## amorphous Al₂O₃ with 7.2 OH/nm², reaction [C4H12NSi]* + Ru(tmm)(CO)3 → [C4H12NSi]Ru(tmm)(CO)2* + CO (Ru(tmm)(CO)3 = tricarbonyl(trimethylenemethane)ruthenium) at a full inhibitor layer of bis(dimethylamino)dimethylsilane (bound by SiMe2(NMe2)2 + H* → SiC4H12N* + C2H7N; 1.8 per nm²), 1.11 nm² cell
HSE06-D3(BJ)//r2SCAN+rVV10 results
remark: not checked against measurements; one patch of a glass that a learned potential made; the slab has a lower form
E(adsorbed products) − E(separated reactants): 0.95 eV
ΔEr for non-interacting reactants going to non-interacting products: 0.95 eV

## aqueous cleavage of the Si-Si bond of SiF-Si across the dimer of a nine-atom cage cut from Si(100) and capped with H (a cluster model of silicon) by water, 3 further explicit waters, in pure water, direct path with no adduct
LC-ωPBE-D3(BJ)/SMD//B3LYP-D4 results
remark: this method missed its lab check
free energy of the pre-reaction complex with respect to the isolated reactants at 25 °C: 22.0 kJ mol⁻¹
G(TS1) − G(separated reactants) for Si–O formation, Si–Si cleavage and H transfer at 25 °C: 100.7 kJ mol⁻¹
ΔG(separated reactants → intermediate) at 25 °C, with the bond cleaved and a new substituent on the central atom: 70.0 kJ mol⁻¹
Gibbs free energy of TS2 (2 H transfers) relative to the separated reactants at 25 °C: 72.6 kJ mol⁻¹
free energy of the product complex with respect to the isolated reactants at 25 °C: -69.2 kJ mol⁻¹